Calculated properties

Q: What does HSE give for the point defect Ru_Ge in cristobalite-like GeSe₂ (I4̄2d) (remark: less sure for a partly filled d or f shell; the host's gap may be too narrow)?
A: The transition level above valence band (+1/0) is 0.54 eV and the transition level below conduction band (+1/0) is 1.91 eV.

Task: estimate the HSE result for the point defect Ir_Mg in MgZn₇Se₈ (magnesium zinc selenide) (F4̄3m) (chemically ordered alloy) (remark: spin-orbit coupling matters here, and is left out; less sure for a partly filled d or f shell; a charge may not be stable; the host's gap may be too narrow).
Answer: transition level above valence band (+2/+1) 0.23 eV and transition level below conduction band (+2/+1) 2.27 eV